* Fe3Ni in R-3m, (0001) surface, 6.5 Å film: HISS density of states within about 0.2 eV of the Fermi level 0.178 states/eV per atom, spin polarisation near the Fermi level 7.43 %, largest spin moment on one atom 3.272 μB
* SrLaSi3 in Cmcm: optB88-vdW density of states within about 0.2 eV of the Fermi level 0.547 states/eV per atom
* ZrTaSi in I4/mmm, (001) facet, 14.6 Å film: r2SCAN+SOC (remark: doubtful) density of states within about 0.2 eV of the Fermi level 0.538 states/eV per atom
* HfPd2Si2 in I4/mmm: WC density of states within about 0.2 eV of the Fermi level 0.494 states/eV per atom